Simulation summary

With PET-OMat-S (machine-learned potential), we obtain for a neutral Ge monovacancy (VGe) (next to 3 Hf and 6 Pt) in GeHfPt (space group P31m, #157) (27-atom cell, from the pure elements) an E_form of 0.6 eV.

Calculations on C5OZr6 (space group C2/m, #12) with DFT (r2SCAN) yield an average DOS within approximately ±0.4 eV of the Fermi level of 0.209 states/eV per atom, a modulus of rigidity (Hill average) of 174.4 GPa, a Hill Young's modulus EH of 416.6 GPa, a ν (Hill average) of 0.195, a polycrystalline longitudinal elastic wave velocity vl of 8.300 km/s and a shear sound speed (polycrystalline) of 5.111 km/s.